| formula | space group | method | unscreened plasma energy of free electrons [eV] | least unscreened plasma energy over polarisations [eV] | lowest plasmon [eV] | sunlight absorbed by an opaque piece [%] | daylight through a 10 nm film [%] | width of hyperbolic range [eV] |
|---|---|---|---|---|---|---|---|---|
| Zr₃C₂P | P6₃/mmc | DFT (r2SCAN) | 3.99 | 1.81 | 19.43 | 51 | 23 | 0.54 |